Computed values

r2SCAN+U+rVV10 gives Cr$_{3}$O$_{8}$ (C2/m) a modulus of rigidity of 24.6 GPa, a modulus of elasticity of 60.4 GPa, a Poisson's ratio σ of 0.23, a ρ of 3.45 g/cm³, a B of 25.6 GPa and an elastic anisotropy (universal index) of 7.3.
In the lab, Na2SrSnS4 (R3c) shows a density of 3.248 g/cm³ (trigonal, calculated from X-ray cell). DFT (r2SCAN) predicts that Na$_{2}$SrSnS$_{4}$ (R3c) has a modulus of rigidity of 16.9 GPa, a modulus of elasticity of 42.8 GPa, a Poisson's ratio σ of 0.27, a ρ of 3.21 g/cm³, a B of 30.2 GPa and an elastic anisotropy (universal index) of 0.21.
DFT (r2SCAN) predicts that MoRu$_{3}$ (Pmmn) has a modulus of rigidity of 171 GPa, a modulus of elasticity of 436 GPa, a Poisson's ratio σ of 0.27, a ρ of 11.9 g/cm³, a B of 320 GPa and an elastic anisotropy (universal index) of 0.03.
DFT (r2SCAN) predicts that Ti2Rh2In3 (R-3m) has a modulus of rigidity of 41.7 GPa, a modulus of elasticity of 112 GPa, a Poisson's ratio σ of 0.35, a ρ of 8.40 g/cm³, a B of 121 GPa and an elastic anisotropy (universal index) of 0.74.
DFT (r2SCAN) gives MnFeAl$_{2}$ (I4/mmm) a modulus of rigidity of 69.9 GPa, a modulus of elasticity of 175 GPa, a Poisson's ratio σ of 0.25, a ρ of 5.11 g/cm³, a B of 119 GPa and an elastic anisotropy (universal index) of 3.0.
DFT (r2SCAN) gives Zr$_{6}$ZnC$_{4}$ (Cmcm) a modulus of rigidity of 114 GPa, a modulus of elasticity of 280 GPa, a Poisson's ratio σ of 0.23, a ρ of 6.56 g/cm³, a B of 172 GPa and an elastic anisotropy (universal index) of 0.11.
r2SCAN+rVV10 predicts that C$_{6}$H$_{4}$Br$_{2}$S (P2$_{1}$/c) has a modulus of rigidity of 6.6 GPa, a modulus of elasticity of 16.6 GPa, a Poisson's ratio σ of 0.25, a ρ of 2.46 g/cm³, a B of 11.0 GPa and an elastic anisotropy (universal index) of 0.69.
In experiments on YAl2 (Fd-3m), the density is 3.933 g/cm³ (X-ray density) and the bulk modulus is 80 GPa. DFT (r2SCAN) predicts that YAl2 (Fd-3m) has a modulus of rigidity of 68.5 GPa, a modulus of elasticity of 162 GPa, a Poisson's ratio σ of 0.18, a ρ of 3.92 g/cm³, a B of 85.6 GPa and an elastic anisotropy (universal index) of 0.06.
DFT (r2SCAN) predicts that Sc$_{2}$RhCuIn$_{4}$ (Amm2) has a modulus of rigidity of 38.5 GPa, a modulus of elasticity of 102 GPa, a Poisson's ratio σ of 0.32, a ρ of 7.47 g/cm³, a B of 96.8 GPa and an elastic anisotropy (universal index) of 1.9.
DFT (r2SCAN) gives MgHfO3 (R-3) a modulus of rigidity of 82.3 GPa, a modulus of elasticity of 211 GPa, a Poisson's ratio σ of 0.28, a ρ of 7.27 g/cm³, a B of 158 GPa and an elastic anisotropy (universal index) of 0.32.
DFT (r2SCAN) gives VAl2 (I41/amd) a modulus of rigidity of 89.9 GPa, a modulus of elasticity of 221 GPa, a Poisson's ratio σ of 0.23, a ρ of 4.04 g/cm³, a B of 135 GPa and an elastic anisotropy (universal index) of 0.24.
Experiment gives AgBiSe2 (P-3m1) a density of 7.95 g/cm³ (300 K, X-ray density). DFT (r2SCAN) gives rhombohedral AgBiSe$_{2}$ a modulus of rigidity of 20.0 GPa, a modulus of elasticity of 54.1 GPa, a Poisson's ratio σ of 0.35, a ρ of 7.93 g/cm³, a B of 60.8 GPa and an elastic anisotropy (universal index) of 0.31.